Calculated properties

At the GFN1-xTB (tight binding) level, ZrS (space group P63/mmc) (remark: doubtful: it relaxed to a cell whose proportions differ from the given one's by over 8%) shows a bulk modulus of 52 GPa.

According to r²SCAN, Mg₃Hg₃Se₄Te₂ (space group P3m1, trigonal) has a bulk modulus of 45 GPa.

According to MACE-MPA-0 (machine-learned potential), Cr₂CdC (space group R3m, rhombohedral) (on the lattice of Cr2AlC) has a bulk modulus of 309 GPa.

At the EAM (force field) level, Co₂Pd₃Pt₃ (space group Fmmm, orthorhombic) (remark: not the ground state) shows a bulk modulus of 259 GPa.

At the r2SCAN+rVV10 level, ZrTaSnS₆ (space group Cm, monoclinic) shows a bulk modulus of 37 GPa.

According to MACE-MPA-0 (machine-learned potential), CaGeC₂O₆ (space group R3̄, rhombohedral) has a bulk modulus of 73 GPa.

At the HSE level, Mg2HgCdTe4 (space group P3m1) shows a bulk modulus of 39 GPa.

According to MACE-MPA-0 (machine-learned potential), Fe₅Co₄Pt (space group P4/mmm, tetragonal) has a bulk modulus of 206 GPa.

At the AM05 level, Cs₄RbAuO₂Se (space group P4/mmm, tetragonal) shows a bulk modulus of 22 GPa.

At the MACE-MPA-0 (machine-learned potential) level, TaNb2W4Ru (space group R-3m) shows a bulk modulus of 281 GPa.

According to PET-OMAD-S (machine-learned potential), MgPt₄Zn₃ (space group I4/mmm, tetragonal) has a bulk modulus of 170 GPa.

At the EAM (force field) level, L12 CoNi₃ (space group Pm3̄m, cubic) (remark: doubtful: the cell is unstable against strain in DFT) shows a bulk modulus of 180 GPa.